Al3 La4 O10 in I4/mmm was studied in DFT-PBE, where its density ρ equals 6.56 g/cm^3, its E_hull (compound itself excluded from the hull) equals 62 meV atom⁻¹, its energy of cohesion equals 6.63 eV per atom and its electronic DOS g(EF) equals 0.17 per eV per atom.

Within r2SCAN+rVV10, Ag2 K1 P1 S4 in I-42m is found to have a density ρ of 3.90 g/cm^3, an E_hull (compound itself excluded from the hull) of -22 meV atom⁻¹ and an energy of cohesion of 3.47 eV per atom.

Within DFT-PBE, pyrite-type rhodium disulfide is found to have a ΔEf of -0.39 eV per atom.

cubic cesium silver antimony bromide was studied in DFT-r2SCAN, where its modulus of rigidity (G) equals 10 GPa and its E equals 27 GPa.